compound  system  functional  result
SiHN(CH3)2 adsorbed on W(110)  -  rev-vdW-DF2  d(N_ads–W_surf), shortest 2.29 angstrom; d(Si_ads–W_surf), shortest 2.45 angstrom; d(H_ads–W_surf), shortest 1.91 angstrom; d(C–N) in the adsorbate 1.48 angstrom; d(N–Si) in the adsorbate 1.85 angstrom; d(Si–H) in the adsorbate 1.67 angstrom
SiMe3(NMe2) adsorbed on bare monoclinic WO3(001)  associative (non-dissociative) adsorption at 0.92 nm⁻²  r2SCAN+rVV10  length of the shortest adsorbate-to-surface N-W bond 2.62 angstrom; largest-magnitude change in Si-N bond length on adsorption (signed) 0.081 angstrom; largest-magnitude change in C-N bond length on adsorption (signed) 0.039 angstrom; largest-magnitude change in C-H bond length on adsorption (signed) -0.011 angstrom